Computed values

crystal & space group & theory & remark & energy of mixing from PbS and PbSe in the Fm-3m structure [meV/atom] \\
\hline
Pb4SeS3 & Pm-3m & PBE0 & doubtful: it includes the strain energy of another functional's geometry & 9.350 \\
Pb4Se3S & Pm-3m & PET-OMAD-S (machine-learned potential) & doubtful: the cell and its end members may not have kept one structure & 8.087 \\